Calculated properties

Compound & Symmetry & Case & Method & Remark & Result \\
\hline
transition state of the gas-phase protolysis Pt(CH3O)(MeCp)(CH3)2 + CH3OH → Pt(CH3O)2(MeCp)(CH3) + CH4 & - & singlet-state reaction & ωB97X-D3(BJ) & - & length of the forming H–C bond 1.30 angstrom; BO_Mayer(H–C) of the forming bond 0.53 \\
Al3Ti & I4/mmm & free-standing 0.47 nm diameter [110] nanowire, D022 structure, 6 atoms per repeat, as Al4Ti2, 300 K, current along the wire & PBEsol on rescaled r2SCAN geometries & not checked against measurements; partly reconstructed from the ideal cut; gapped, so only thermal carriers conduct and the value is very unsure; another spin state competes & ballistic conductance 0.263 G₀; G$_{ballistic}$/A 0.118 ×10¹⁵ S/m²; ratio of ballistic conductance per cross-sectional area to that of the bulk 0.241; conductivity ratio σ/σ$_{bulk}$ assuming equal, constant relaxation times 0.0594; majority-spin fraction of the ballistic conductance 38 % \\
AbC–BaaB-stacked antiparallel van der Waals heterobilayer of GaSe-type InS on ZrSe$_{2}$ & - & bottom-up stacking notation, uppercase anions, strained into a commensurate 1×1 cell & rev-vdW-DF2 with spin-orbit coupling & not checked against measurements & valence band edge E$_{v}$ at the zone centre relative to the vacuum above the top surface -5.801 eV; contribution of layer 1 from the bottom to the valence band maximum 100 %; contribution of layer 2 from the bottom to the valence band maximum 0.00 %; conduction band minimum at M relative to the top vacuum level -5.390 eV; layer 1 contribution to the CBM (layers counted from the bottom) 99 %; layer 2 contribution to the CBM (layers counted from the bottom) 1 % \\
amorphous ternary oxide containing gallium and zinc in a mole ratio of 1 to 2 & - & O atom (bonded to 1 Ga and 3 Zn; 3.44 Å from the defect) at interstitial H (charge -1; as a hydroxyl; nearest metals Zn at 2.4 Å, Zn at 2.4 Å, Ga at 2.5 Å, Zn at 2.9 Å and Zn at 3.1 Å) & HSE06 on r2SCAN geometries & such values missed their lab check; a learned potential made the glass; metals trap two of the electrons, and in HSE06 such forms are almost never as stable as charge +1; includes a lasting rearrangement of the glass; the sign means little, as η is near 1 & ¹⁷O quadrupolar coupling constant C_Q 2.63 MHz \\
IrCl3* dissociation to IrCl2* + Cl* on Si/Ir(111) with 7.8 Si atoms/nm² & - & surface cell area 1.03 nm² & r2SCAN+rVV10//rev-vdW-DF2 & the same calculation in rev-vdW-DF2 missed its lab check on clean surfaces' barriers; the surface itself rearranges; a pose with a barely broken bond is lower; an adsorbed state may be short-lived; it may split as it lands & activation energy (E$_{a}$) relative to the adsorbed reactant state 0.12 eV \\
trigonal Cu$_{2}$Al$_{3}$ & P-3m1 & isolated [10-10] nanowire with a diameter of 0.48 nm, made, 9 atoms per unit cell, composition Al$_{5}$Cu$_{4}$, T = 300 K, transport along the wire axis & PBEsol on rescaled r2SCAN geometries & not checked against measurements; partly reconstructed from the ideal cut & ballistic conductance 2.00 G₀; G$_{ballistic}$/A 0.843 ×10¹⁵ S/m²; ratio of ballistic conductance per cross-sectional area to that of the bulk 1.43; conductivity ratio σ/σ$_{bulk}$ assuming equal, constant relaxation times 1.10 \\
clean AlN(10-10) surface & - & ordered monolayer of the amine C12H27N (R-NH2 → RNH2*, R = dodecyl) & optB88-vdW on rev-vdW-DF2 geometries & not checked against measurements; a small difference, which magnifies errors; at one density or more, protons moved, so the layer isn't quite the equation's product & ΔE$_{rxn}$ per additional molecule for a coverage change from 2.59 to 3.24 nm⁻² (exothermic if negative) -3.8 eV; ΔE$_{rxn}$ per additional molecule for a coverage change from 3.24 to 4.32 nm⁻² (exothermic if negative) -3.5 eV \\
O-vacancy complex with 2 N in place of 2 neighboring O, near the interface between amorphous SiO$_{2}$ and the amorphous InGaZnO$_{4}$ beneath it & - & 6.4 Å from interface 1 on the amorphous InGaZnO$_{4}$ side & r2SCAN & one site in one model; shallow levels aren't counted; the defect moves or rebonds away from this site; a nearby site is lower; a lower state of another sort isn't counted; includes a wider rearrangement of the stack; a more oxidized form may be more stable & stable charge state at the VBM of amorphous InGaZnO$_{4}$ 6 e; most stable charge state when E$_{F}$ lies at the CBM of a-InGaZnO$_{4}$ 0.00 e \\
cubic Au & Fm-3m & substitutional S on the Au site at the (111) intrinsic stacking fault & r2SCAN (VASP) & this method missed its lab check; a lower structure may be missing & Δγ per 1% of sites (dilute random solution estimate) -7.7 mJ/m² \\
reconstructed clean m-HfO$_{2}$(001) surface, subsequently with S substituted for O at 2.8 nm⁻² & - & recoil ejection of HfS from the surface, outward-normal kick to the whole HfS group incl. shared ligands, 4 Hf-O, 1 Hf-S and 1 S-Hf bonds to the surface, Hf 1.16 Å below the highest atom, 1.06 nm² cell, 0 K, one trajectory, 18.43 eV recoil, departing fragment = kicked atoms plus ligands that stayed on them, minus any that broke away & r2SCAN molecular dynamics & - & m$_{sph}$ of the departing fragment at t = 128.03 fs 0.00 Bohr magnetons; m$_{sph}$ of the departing fragment at t = 161.03 fs 0.00 Bohr magnetons; m$_{sph}$ of the departing fragment at t = 201.88 fs 0.00 Bohr magnetons; m$_{sph}$ of the departing fragment at t = 247.37 fs 0.00 Bohr magnetons \\
beta-Si$_{3}$N$_{4}$ & P6$_{3}$/m & Ag substituting for Si, charge -1, spin 1, about Cs symmetry, nucleus: N with 2 Si at 1.69 Å and 1 Ag at 2.03 Å, 2.03 Å from the atom with the most spin & PBEsol on HSE06 geometries & - & ¹⁴N isotropic hyperfine coupling constant 17.8 MHz; ¹⁴N anisotropic hyperfine constant b (A∥ = a + 2b) 5.90 MHz; ¹⁴N nuclear quadrupole coupling constant -2.04 MHz; atomic spin population (Voronoi partitioning) 0.339 electrons \\
amorphous ternary oxide containing indium and zinc in a mole ratio of 1 to 2 & - & O atom (bonded to 4 Zn; 3.41 Å from the defect) at an O vacancy (charge 0; the missing O was bonded to 2 In and 2 Zn; nearest metals Zn at 1.7 Å, In at 2.1 Å, In at 2.1 Å, Zn at 2.7 Å and Zn at 3.3 Å) & LAK on r2SCAN geometries & such values missed their lab check; a learned potential made the glass; it may ionize in a larger cell; the sign means little, as η is near 1 & ¹⁷O quadrupolar coupling constant C_Q -3.04 MHz \\
amorphous In-Ga-Zn oxide (In:Ga:Zn = 10:1:1) & - & O atom (bonded to 4 In; 3.07 Å from the defect) at an O vacancy holding one H (charge +1; as H on metal; the missing O was bonded to 3 In and 1 Ga; nearest metals Ga at 1.9 Å, In at 2.3 Å, In at 2.5 Å, In at 2.8 Å and In at 3.5 Å) & r2SCAN & not checked against measurements; a learned potential made the glass; without the cell's charged background, about 0.2 eV higher per unit of positive charge; with the core hole its sign may differ & initial-state O 1s core-level shift (CLS) from the mean O binding energy in the defect-free film 0.01 eV; O 1s binding energy shift without final-state effects, relative to the same atom in the absence of the defect 0.20 eV \\
α-cristobalite SiO$_{2}$(101) at a hydroxyl coverage of 4.9 nm⁻² (one OH per silanol Si) & - & reaction O-SiHCl2* + N2O → O-SiCl2(OH)* + N2 (oxidant's insertion; following O-H* + SiHCl3 → O-SiHCl2* + HCl; the grafted Si is bonded to one O of the surface), lateral cell size 1.63 nm² & transition-state theory on rev-vdW-DF2//r2SCAN+rVV10 & not checked against measurements & lg(r/s⁻¹) per vacant site for reaction from the gas phase at 100 °C and 1 Torr -19.1; lg(r/s⁻¹) per vacant site for reaction from the gas phase at 200 °C and 1 Torr -14.4; lg(r/s⁻¹) per vacant site for reaction from the gas phase at 300 °C and 1 Torr -11.3; lg(r/s⁻¹) per vacant site for reaction from the gas phase at 400 °C and 1 Torr -9.0; log10 of the rate constant (s⁻¹) for reaction from the adsorbed state at 100 °C -12.3; log10 of the rate constant (s⁻¹) for reaction from the adsorbed state at 200 °C -7.1 \\
Ru(CH3)Cp(CO)2 adsorbed on Ru(0001) precovered with 6.3 CH3 per nm² & - & lateral cell area: 1.59 nm² & optB88-vdW//rev-vdW-DF2 & the same calculation in rev-vdW-DF2 missed its lab check on clean surfaces; the layer rearranges into a higher form than its reference, and a lower one may exist; the search may have missed a lower arrangement of the layer & E$_{ad}$ (negative = bound) -1.38 eV \\
tetragonal (P42/nmc) Hf$_{0.75}$Zr$_{0.25}$O$_{2}$ doped with 6.25 at.% Si (cation basis) & - & fully relaxed, single Hf$_{23}$Zr$_{7}$Si$_{2}$O$_{64}$ SQS & PBEsol & not checked against measurements; the tetragonal cell is distorted, and is tetragonal only on average & theoretical VBM–CBM gap (counting any defect levels) 4.27 eV \\
hexagonal La$_{2}$O$_{3}$ & P-3m1 & complex formed by a H interstitial defect and Al substituting for La, charge +1, atom: O with 5 La at 2.42 to 2.80 Å, 3.6 Å from the defect & r2SCAN ΔSCF & such values missed their lab check & O 1s core-level shift relative to the same site in the perfect crystal -0.15 eV; O 1s BE shift referenced to the mean over O sites in the pristine host -0.41 eV; initial-state term of ΔE$_{B}$(O 1s) (defective minus perfect crystal, same site) -0.22 eV; final-state relaxation contribution to the O 1s BE shift from the perfect-lattice value at the same site 0.07 eV \\
an adatom of Pd on free-standing monolayer GaS & - & - & r2SCAN+rVV10 + spin-orbit coupling & the same atoms are lower as another defect; an unsure charge correction; such values missed their lab check & (−1/−2) thermodynamic transition level above the valence band edge 3.13 eV; (−1/−2) thermodynamic transition level below the conduction band edge -0.33 eV; defect level ε(-1/-2) with respect to the vacuum level -3.36 eV \\
Ta diffusion along the symmetrical [1-10] tilt boundary (Σ = 3, (111) boundary plane) in body-centred cubic Mo & - & - & RPBE & the same calculation in r2SCAN missed its lab check & segregation energy relative to the most stable site in bulk Mo (negative = favourable) 0.02 eV \\
reaction Hf(HN(CH3)2)CpN* → HfCpN* + HN(CH3)2* on Hf/N-terminated HfN(100) & - & - & harmonic transition-state theory on rev-vdW-DF2 & this method missed its lab check on barriers & base-10 logarithm of the forward reaction rate constant in s⁻¹ at 200 °C 8.6; base-10 logarithm of the forward reaction rate constant in s⁻¹ at 300 °C 9.3; base-10 logarithm of the forward reaction rate constant in s⁻¹ at 400 °C 9.8; log10 of the reverse rate coefficient in s⁻¹ per surface site at 300 °C, for unit coverages of the reacting species 6.2 \\
zinc-blende InP & - & Ru substituting for In, spin state with total moment 1 μB for defect charge 0 and 2 μB for defect charge -1 & DD-r2SCAN & such values missed their lab check & vertical photoionization energy for electron emission from charge state -1 0.35 eV; vertical emission energy for radiative hole capture at charge state -1 1.12 eV \\
HfZrO4 & Pc & F on O's site next to Si on Hf's site, polar orthorhombic phase, Hf and Zr in alternate (001) planes, charge 0, spin 1/2, on the O site with 2 Hf and 1 Zr at a mean 2.11 Å, about C1 symmetry, nucleus: O with 1 Si at 1.72 Å, 2 Zr at 2.28 to 2.30 Å and 1 Hf at 2.34 Å, 1.72 Å from the atom with the most spin & PBEsol on HSE06 geometries & this charge is never the stable one & isotropic part of the ¹⁷O hyperfine tensor -60.4 MHz; ¹⁷O anisotropic hfi parameter (A∥ − a)/2 -7.19 MHz; ¹⁷O C$_{Q}$ -2.76 MHz; atomic spin population (Voronoi partitioning) 0.052 electrons \\
N3≡Ga• dangling bond near the SiO$_{2}$/Al$_{0.25}$Ga$_{0.75}$N polar-face interfaces & - & 0.6 Å into the Al0.25Ga0.75N from interface 1, the metal face, (0001), of Al0.25Ga0.75N against SiO2, total charge 0, reaction: among the atoms of Ga-Cl + H2O, a step that breaks Al-Cl and forms Al-O & HSE06 & one path at one site in one model; a more direct path may be much lower; not checked against measurements & E$_{TS}$ − E$_{FS}$ 1.84 eV \\
reaction Sc(MeCp)3* → Sc(MeCp)2* + (MeCp)* on Al/Sc-terminated Al3Sc(111) precovered with 6.9 H per nm² & - & lateral cell area: 2.03 nm² & harmonic transition-state theory on rev-vdW-DF2 & this method missed its lab check on clean surfaces' barriers; the barrier may be too high, as the path starts above the reactants' lowest state; the surface itself rearranges; the search may have missed a lower arrangement of the layer; any barrier to entering the layer is left out; no saddle was found on the path; may be too fast, as any rise to the separated fragments isn't counted & log10 of the reactive sticking probability at 300 °C, assuming no blocking by the layer -0.7 \\
anatase polymorph of TiO$_{2}$ with 1 In and 1 P incorporated substitutionally at Ti sites for every 16 formula units & - & zero-stress geometry in Pm, lowest-energy atomic arrangement found, directions of the perfect anatase cell, taking a ≤ b & r2SCAN+rVV10 & this method missed its lab check; the cell is polar, so this may be a frozen ferroelectric's response & soft-mode frequency along the a axis 33 1/cm; soft TO mode frequency for E ∥ b 104 1/cm; soft TO mode frequency for E ∥ c 307 1/cm; fraction of the a-axis ionic permittivity due to the soft mode 0.13; fraction of the b-axis ionic permittivity due to the soft mode 0.10; soft-mode share of the c-axis lattice permittivity 0.14 \\
surface decomposition of HCO* to CO* + H* on the Al termination of NiAl(100) & - & - & optB88-vdW//rev-vdW-DF2 & not checked against measurements & ΔE$_{rxn}$ (species adsorbed separately) 0.57 eV \\
first transition state in the aqueous cleavage of the Ti-O bond of TiF3-OSi(OH)3 (a cluster model of a silicate of Ti) by HF & - & 3 further explicit waters, etchant at 1 mol/L, a path on which the metal first binds the new group; at this point: Ti-F forms and H transfer & ωB97M-V/SMD//B3LYP-D4 & - & Ti–O(leaving group) Wiberg bond index 0.92; charge of the central Ti in Knizia's intrinsic atomic orbital scheme 1.65 e; IAO atomic charge on the departing O atom -0.88 e; Wiberg index for the partially formed Ti-F bond 0.05 \\
amorphous In-Ga oxide (In:Ga = 1:2) & - & O atom (bonded to 3 Ga at 1.82 to 1.92 Å), defect-free, quenched sample 5 & HSE06 on r2SCAN geometries & such values missed their lab check; a learned potential made the glass & ¹⁷O quadrupolar coupling constant C_Q 5.22 MHz \\
MFM capacitor at V = 0 (film: Pca21 HfO$_{2}$ (001), both electrodes: Mo (110)) & - & 8 cation planes thick, bcc Mo strained to fit the film, abrupt single-domain model, polarization counted from cubic fluorite, with 1 O removed for each outermost cation at its top interface, polarized away from the top interface & r2SCAN+rVV10 & not checked against measurements; an energy is sensitive to the k-mesh; includes any change in the interface's reconstruction & uncorrected oxygen removal energy at the stoichiometric interface with respect to O$_{2}$ at 0 K 4.56 eV per O removed \\
In-Ga-Zn oxide (amorphous, 4:1:1 metal atomic ratio) & - & In atom (neighbours O at 2.11, 2.13, 2.15, 2.15 and 2.19 Å; H at 1.95 Å; nearest metal In at 2.98 Å; 1.95 Å from the defect) at an O vacancy holding two H (charge +2; as one H on metal and a hydroxyl; the missing O was bonded to 4 In; nearest metals In at 2.1 Å, In at 2.3 Å, In at 2.5 Å, In at 2.6 Å and Ga at 3.3 Å) & LAK on r2SCAN geometries & such values missed their lab check, which had only other elements; a learned potential made the glass; the sign means little, as η is near 1 & indium-115 quadrupolar coupling C_Q -102 MHz; electric field gradient asymmetry parameter 0.99 \\
O-vacancy defect near the HfO$_{2}$(100) (orthorhombic)/Al$_{2}$O$_{3}$ (amorphous) interface & - & 0.8 Å into the orthorhombic HfO$_{2}$ layer from interface 1, coordinated by 1 Al plus 2 Hf & HSE06 & one site in one model & total spin magnetic moment (q = -2) 0.00 Bohr magnetons; minimum Al-Hf distance across the vacancy (q = -2) 2.88 angstrom \\
Al & Fm-3m & S trapped at a vacancy, vacancies in equilibrium, under 1 bar of S2, if no compound forms & r2SCAN+rVV10 on rescaled r2SCAN geometries & not checked against measurements & log10 of the equilibrium concentration of dissolved S in atoms per host atom at 100 °C -3.8; log10 of the equilibrium concentration of dissolved S in atoms per host atom at 400 °C -3.5; log10 of the equilibrium concentration of dissolved S in atoms per host atom at 800 °C -3.2 \\